- tetragonal TaGeSi [P4/nmm]: r2SCAN meta-GGA mean imaginary dielectric constant ε₂ due to interband transitions at wavelengths of 800 to 2500 nm 19